Simulation summary

gallium nitride, As_N defect, charge +1, spin 1/2, about C1 symmetry, nucleus: Ga with 3 N at 1.90 to 1.91 Å and 1 As at 2.36 Å, 2.36 Å from the atom with the most spin by DD-PBE0 on HSE06 geometries (remark: the isotropic part lacks core polarization) → ⁶⁹Ga isotropic hyperfine coupling -97.0 MHz, ⁶⁹Ga anisotropic hyperfine parameter b (A∥ = a + 2b) 33.3 MHz